Computed values

We ran PBE on BaSrNI in R3m and found that its energy of formation is -1.15 eV per atom. We ran PBEsol on Be3Cd2Zn2S7 in R3m (lattice parameters set to Be3Cd2Zn2Se7 values) and found that its hole mass (harmonic mean over directions) is 0.625 m_e. When CsInMoS4 in F-43m (lattice parameters set to CsLiMoS4 values) is calculated with r2SCAN, the mean distance to the nearest neighbour is 2.501 Å and the mean distance from the In site to its 4 nearest neighbours is 2.345 Å. We ran LDA on ZrNbN2 in P4/mmm and found that its density of states within about 0.2 eV of the Fermi level is 0.444 states/eV per atom. We ran HSE06@PBE on a nanosheet of WMoSeS2Te (uniaxially strained by +0.8% along a shortest lattice vector) (remark: doubtful) and found that its ionization potential is 6.14 eV. When VCrSe2 in C2/m (-2.4% uniaxial strain parallel to [010]) is calculated with PBE, the volume is 17.9 Å³ per atom. We ran r2SCAN on Cs2RbMnF6 in I4/mmm and found that its net moment is 0.40 μB per atom. When ordered Ga0.2Al0.8P in Cm is calculated with PBEsol, the lattice constant a is 12.82 Å, the lattice constant b is 3.865 Å, the lattice constant c is 9.465 Å, the density is 2.707 g/cm³, the mean distance to the nearest neighbour is 2.365 Å and the β of the conventional cell is 119.5 °. We ran PBE on InScAl2N4 in P-42m (on the lattice of InGaAl2N4) and found that its lowest optical phonon at the zone centre (negative if imaginary) is 160.3 cm⁻¹, its mean electronic relative permittivity is 5.879, its long-wavelength refractive index (mean over directions) is 2.425 and its birefringence (extraordinary less ordinary index) is 0.056. We ran PBE on a nanosheet of SnSe and found that its calculated band gap is 0.91 eV. We ran PBE on Fe5Co2PdNi2 in P4/mmm and found that its lattice constant a is 2.980 Å, its lattice constant c is 13.61 Å, its density is 8.536 g/cm³, its mean distance to the nearest neighbour is 2.485 Å, its shortest distance from Pd to its first shell of neighbours is 2.646 Å and its longest distance from Pd to its first shell of neighbours is 2.980 Å. When TaWRu2Co2 in Imm2 is calculated with PBEsol, the volume is 13.4 Å³ per atom. We ran PBE+D3 on KCaCO3F in P-6m2 and found that its mean electronic relative permittivity is 2.435, its long-wavelength refractive index (mean over directions) is 1.560 and its birefringence (extraordinary less ordinary index) is -0.129. When BVO4 in Cmmm is calculated with PBEsol (remark: doubtful: the gap is so narrow that the bands may be crossed or inverted), the calculated band gap is 0.04 eV. When SnGe4Si in P3m1 is calculated with rSCAN (remark: doubtful: it includes the strain energy of another functional's geometry), the energy of formation is 0.06 eV per atom. When NaAgCl2 in P-3m1 (-0.75% biaxial strain in the (0001) plane) is calculated with WC, the calculated smallest direct gap is 1.480 eV. When Fe2Ni in Fd-3m is calculated with r2SCAN, the density of states within about 0.2 eV of the Fermi level is 0.597 states/eV per atom, the spin polarisation near the Fermi level is -50.67 %, the largest spin moment on one atom is 2.728 μB and the energy relative to the I4/mmm structure is 275.6 meV/atom. When Ca2CuNiO6 in P4/mmm is calculated with PBEsol, the density of states within about 0.2 eV of the Fermi level is 0.875 states/eV per atom and the spin polarisation near the Fermi level is -54.26 %. We ran BLYP+D3(BJ) on Na4H3F in P4/mmm (+1.5% shear, axes [110] and [001]) (remark: without LO-TO splitting) and found that its top optical phonon is 1009 cm⁻¹. We ran LDA on WPI in P-6m2 and found that its density of states within about 0.2 eV of the Fermi level is 0.550 states/eV per atom. We ran PBE on MnPdCo2 in P4mm and found that its density of states within about 0.2 eV of the Fermi level is 1.220 states/eV per atom, its spin polarisation near the Fermi level is -28.51 % and its largest spin moment on one atom is 3.414 μB. We ran r2SCAN on AlB2 in P6/mmm and found that its volume is 8.4 Å³ per atom. When wurtzite AlN is calculated with HSE06, the calculated smallest direct gap is 5.712 eV. In the lab, it shows a band gap of 6.2 eV (wurtzite, 300 K, direct). We ran PBE on RbLiS in P6_3/mmc and found that its energy of formation is -1.15 eV per atom. We ran PBEsol on In4GaAs3Sb2 in Cm (biaxial ε_∥ = -1.6%, (010) plane) and found that its energy relative to the unstrained cell is 4.811 meV/atom and its mean in-plane stress, positive in tension is -1.603 GPa. When Ba3RhMn2O9 in R3m is calculated with PBEsol, the density is 6.593 g/cm³, the mean distance to the nearest neighbour is 2.095 Å, the lattice constant a is 5.615 Å, the lattice constant c is 21.27 Å and the mean distance from the Rh site to its 6 nearest neighbours is 1.987 Å. We ran PBE on Cs2LiAsI6 in P4/mmm (+3% biaxial strain in the (001) plane) and found that its calculated band gap is 0.00 eV. When Pb2HfSnO6 in I4mm is calculated with SevenNet-l3i5 (machine-learned potential), the energy of formation is -1.98 eV per atom. We ran MACE-MPA-0 (machine-learned potential) on Sr2HfZrO6 in I4/m (biaxial ε_∥ = -0.8%, (001) plane) and found that its volume is 14.0 Å³ per atom. When ZnPbO2 in P4mm (-1% uniaxial strain parallel to [100]) is calculated with LDA, the energy relative to the unstrained cell is 0.120 meV/atom and the uniaxial stress, positive in tension is -0.129 GPa. We ran PBE+rVV10L on a nanosheet of MnGa2S4 and found that its net moment is 0.63 μB per atom. We ran GFN1-xTB (tight binding) on SnSi5C6 in P3m1 (+2% uniaxial strain along [0001]) and found that its volume is 11.8 Å³ per atom.